| formula | symmetry | method | remark | energy of mixing from NiAl6 and CuAl6 in the R-3 structure [meV/atom] |
|---|---|---|---|---|
| CuNiAl12 | R-3 | MS2 | doubtful: it includes the strain energy of another functional's geometry | 0.055 |